Calculated properties

r²SCAN on HSE06 geometries gives the Ir interstitial (Ir(i)) in monoclinic HfO2 in P2_1/c (charge 0, spin 1/2, about C1 symmetry, nucleus: O with 1 Ir at 2.08 Å and 3 Hf at 2.14 to 2.16 Å, 2.08 Å from the atom with the most spin) (remark: this charge is never the stable one; in a test radical the isotropic part was over 25% off the all-electron value) an isotropic ¹⁷O hyperfine coupling a of -5.64 MHz and an axial ¹⁷O hyperfine coupling b (A∥ = a + 2b) of -2.45 MHz.